With r2SCAN+U, we obtain for trigonal Fe₄SrBaO₈ (space group P3̄1m, No. 162) a shear modulus G of 35 GPa and a Young's modulus E of 93 GPa. Calculations on CuGa5Te8 (space group P-42m) with r2SCAN+rVV10 yield a shear modulus G of 23 GPa and a Young's modulus E of 57 GPa. With r2SCAN, we obtain for Mg2GeSiN4 (space group Pmn21) a shear modulus G of 93 GPa and a Young's modulus E of 236 GPa. With r2SCAN+rVV10, we obtain for orthorhombic NiLa₂Si (space group Amm2, No. 38) a shear modulus G of 18 GPa and a Young's modulus E of 49 GPa. With r2SCAN, we obtain for Zn2SnO4 (space group R-3) a shear modulus G of 35 GPa and a Young's modulus E of 94 GPa. With r2SCAN, we obtain for Nb2Te4O13 (space group Pc) a shear modulus G of 22 GPa and a Young's modulus E of 58 GPa. With r2SCAN+U, we obtain for TmVO4 (space group I41/amd) a shear modulus G of 59 GPa and a Young's modulus E of 157 GPa. Calculations on rhombohedral Al₂C₃N₆ (space group R3̄c, No. 167) with r2SCAN yield a shear modulus G of 58 GPa and a Young's modulus E of 149 GPa.